First-principles data

crystal	space group	case	method	remark	result	experimental value
Ca₂PdH₄	I4/mmm, tetragonal	Ag substitutional on Pd, 1 in 5	r2SCAN meta-GGA	-	unit-cell parameter a 3.562 Å; cell length c 13.90 Å; average nearest-neighbor distance at the 2-coordinate dopant site 1.677 Å; relative change in volume per atom 1.273 %	-
Nb2MoAlC2	P3m1	neutral Al vacancy (next to 6 Al and 6 Nb), 48-atom cell, from the pure elements	r2SCAN meta-GGA	doubtful	formation energy E_f 2.7 eV	-
AlB₃N₂P₂	Cm, monoclinic	isolated sheet, 1 layer	rSCAN	doubtful: it includes the strain energy of another functional's geometry	ΔEf -0.4 eV/atom	-
TiFe6Sn6	P6/mmm	neutral Fe vacancy, 39-atom cell, from the pure elements	DFT (PBEsol)	not the ground state	formation energy E_f 0.5 eV	-
CrMnSb₂O₈ (010) surface	Cmmm, orthorhombic	9.9 Å film	r2SCAN meta-GGA	not the ground state	surface energy per unit area 0.6 J m⁻²	-
NbAsSe₅	-	Ta substitutional on Nb in a sheet, 1 in 4	DFT (PBEsol)	doubtful: the k-mesh, or the interpolation on it, may be too coarse	work function Φ 4.8 eV	-
ordered In₀.₅Ga₀.₅As₀.₅Sb₀.₅	Pmn2₁, orthorhombic	neutral Sb antisite on the As site, 32-atom cell	HSE06 hybrid DFT	-	computed highest occupied to lowest unoccupied eigenvalue gap 0.087 eV	-
Rh₂Te	P31m, trigonal	neutral Te antisite on the Rh site (4-fold site), 27-atom cell, Rh-rich	HSE06 hybrid DFT	doubtful: it includes the strain energy of another functional's geometry	formation energy E_f 3.4 eV	-
ZrBi (001) surface	P2₁3, cubic	8.6 Å film	r2SCAN+rVV10+SOC	-	work function Φ 3.9 eV	-
ZrTi₄Ir (010) surface	C2/m, monoclinic	4.5 Å film	HSE06 hybrid DFT	-	work function Φ 4.2 eV	-
2H-gallium(III) phosphide	-	vanadium substitutional on Ga, 1 in 18	HSE06 hybrid DFT	-	substitution energy E_sub 0.2 eV	-
In2Ga2S3Se3	C2	neutral In-on-Ga antisite, 30-atom cell	r2SCAN meta-GGA	-	average outward movement of the atoms coordinating the defect site 0.098 Å; largest displacement magnitude among host-lattice atoms 0.138 Å	-
ordered In₀.₁₂₅Al₀.₈₇₅As₀.₈₇₅Sb₀.₁₂₅	Cm, monoclinic	neutral missing As atom (site 3 of 7), 48-atom cell, from the pure elements	PET-OMat-S (machine-learned potential)	-	formation energy E_f 3.8 eV	-
Zr₄NiZn₃	P4/mmm, tetragonal	Cd substitutional on Zn (site 2 of 2), 1 in 12	r2SCAN meta-GGA	-	unit-cell parameter a 3.289 Å; cell length c 13.34 Å; average nearest-neighbor distance at the 8-coordinate dopant site 2.947 Å; relative change in volume per atom 1.184 %	-
germanium (Ge)	P4₃2₁2, tetragonal	-	r2SCAN meta-GGA	-	unit-cell parameter a 5.946 Å; cell length c 7.105 Å	a = 5.93, c = 6.98 Å (γ-Ge, tetragonal, decompressed from β-Ge)
Rb₂MnBr₄	I4/mmm, tetragonal	Ba substitutional on Rb, 1 in 8	AM05	doubtful: it includes the strain energy of another functional's geometry	substitution energy E_sub -0.3 eV	-